product complex of the gas-phase abstraction WH2Cp2 + F → WHCp2 + HF, spin-1/2 state by PW6B95-D3(BJ)//ωB97X-D3(BJ) (remark: not checked against measurements; strong spin-orbit coupling is left out) → enthalpy relative to the separated reactants at 298 K -292.3 kJ/mol
the reactant complex of the gas-phase oxidative addition CuCp + CH3CH2I → Cu(C2H5)CpI, singlet by ωB97M-V//ωB97X-D3(BJ) (remark: not checked against measurements) → enthalpy relative to the separated reactants at 298 K -104.1 kJ/mol